{"formula": "reaction Hf(CH3O)(MeCp)2(CH3)(g) + SiH3CH3(g) → HfSi(s) + 2 cyclo[C(CH2)CHCHCHCH](g) + HCHO(g) + 2 H2(g) + 2 CH4(g)", "xc": "optB88-vdW//rev-vdW-DF2", "remark": "this method missed its lab check, putting depositions too far uphill", "reaction energy without zero-point or thermal corrections [eV]": 4.89, "Gibbs free energy of reaction at 200 °C and 1 bar partial pressure of each gas [eV]": 1.29, "Gibbs free energy of reaction at 300 °C and 1 bar partial pressure of each gas [eV]": 0.63, "Gibbs free energy of reaction at 400 °C and 1 bar partial pressure of each gas [eV]": -0.02}
{"formula": "gas–solid reaction Mo(PF3)6(g) + O2(g) -> Mo(s) + 2 POF3(g) + 4 PF3(g)", "xc": "optB88-vdW//rev-vdW-DF2", "remark": "this method missed its lab check, putting depositions too far uphill", "reaction energy without zero-point or thermal corrections [eV]": -2.37, "Gibbs free energy of reaction at 200 °C and 1 bar partial pressure of each gas [eV]": -5.79, "Gibbs free energy of reaction at 300 °C and 1 bar partial pressure of each gas [eV]": -6.44, "Gibbs free energy of reaction at 400 °C and 1 bar partial pressure of each gas [eV]": -7.08}
{"formula": "reaction Sc(acac)3(g) + 1/3 Si3H8(g) → ScSi(s) + 9/4 CH3C(O)CHCCH2(g) + 15/4 CO(g) + 61/12 H2(g)", "case": "acac: acetylacetonate", "xc": "RPBE//rev-vdW-DF2", "remark": "this method missed its lab check, putting depositions too far uphill", "reaction energy without zero-point or thermal corrections [eV]": 12.93, "Gibbs free energy of reaction at 200 °C and 1 bar partial pressure of each gas [eV]": 4.75, "Gibbs free energy of reaction at 300 °C and 1 bar partial pressure of each gas [eV]": 3.31, "Gibbs free energy of reaction at 400 °C and 1 bar partial pressure of each gas [eV]": 1.88}
{"formula": "reaction 2 AlH3(N(CH3)3)(g) + 2 WOCl4(g) → W(s) + WO2Cl2(g) + 2 AlCl3(g) + 2 N(CH3)3(g) + 3 H2(g)", "xc": "r2SCAN+rVV10//rev-vdW-DF2", "remark": "this method missed its lab check, putting depositions too far uphill", "reaction energy without zero-point or thermal corrections [eV]": -4.32, "Gibbs free energy of reaction at 200 °C and 1 bar partial pressure of each gas [eV]": -6.99, "Gibbs free energy of reaction at 300 °C and 1 bar partial pressure of each gas [eV]": -7.51, "Gibbs free energy of reaction at 400 °C and 1 bar partial pressure of each gas [eV]": -8.03}
{"formula": "the reaction Sc(Me-amd)Cp2(g) + 3 AlH3(N(CH3)3)(g) → Al3Sc(s) + 30/11 CpH(g) + 24/11 N(CH3)3(g) + 31/11 HCN(g) + 89/11 H2(g)", "case": "Me-amd: N,N'-dimethylacetamidinate", "xc": "optB88-vdW//rev-vdW-DF2", "remark": "this method missed its lab check, putting depositions too far uphill", "reaction energy without zero-point or thermal corrections [eV]": 9.45, "Gibbs free energy of reaction at 200 °C and 1 bar partial pressure of each gas [eV]": 0.74, "Gibbs free energy of reaction at 300 °C and 1 bar partial pressure of each gas [eV]": -0.81, "Gibbs free energy of reaction at 400 °C and 1 bar partial pressure of each gas [eV]": -2.36}
{"formula": "reaction Co(iPr-dad)2(g) + Si2H6(g) → CoSi2(s) + 4 CH3CCH(g) + 4 HCN(g) + 9 H2(g)", "case": "iPr-dad: 1,4-diisopropyl-1,4-diazabutadiene", "xc": "RPBE//rev-vdW-DF2", "remark": "this method missed its lab check, putting depositions too far uphill", "reaction energy without zero-point or thermal corrections [eV]": 11.68, "Gibbs free energy of reaction at 200 °C and 1 bar partial pressure of each gas [eV]": -0.83, "Gibbs free energy of reaction at 300 °C and 1 bar partial pressure of each gas [eV]": -3.00, "Gibbs free energy of reaction at 400 °C and 1 bar partial pressure of each gas [eV]": -5.18}
{"formula": "reaction Mo((CH3)3CN)2(N(CH3)2)2(g) + 2 SiH3CH3(g) → MoSi2(s) + 2 (CH3)3CNH2(g) + 2 CH3NCH2(g) + C2H4(g) + 3 H2(g)", "xc": "rev-vdW-DF2", "remark": "this method missed its lab check, putting depositions too far uphill", "reaction energy without zero-point or thermal corrections [eV]": 0.95, "Gibbs free energy of reaction at 200 °C and 1 bar partial pressure of each gas [eV]": -2.34, "Gibbs free energy of reaction at 300 °C and 1 bar partial pressure of each gas [eV]": -2.96, "Gibbs free energy of reaction at 400 °C and 1 bar partial pressure of each gas [eV]": -3.60}
{"formula": "reaction IrCl(CO)3(g) + Zn(C2H5)2(g) → Ir(s) + Zn(C2H5)Cl(g) + 1/2 C2H4(g) + 1/2 C2H6(g) + 3 CO(g)", "xc": "optB88-vdW//rev-vdW-DF2", "remark": "this method missed its lab check, putting depositions too far uphill", "reaction energy without zero-point or thermal corrections [eV]": 0.98, "Gibbs free energy of reaction at 200 °C and 1 bar partial pressure of each gas [eV]": -1.14, "Gibbs free energy of reaction at 300 °C and 1 bar partial pressure of each gas [eV]": -1.55, "Gibbs free energy of reaction at 400 °C and 1 bar partial pressure of each gas [eV]": -1.94}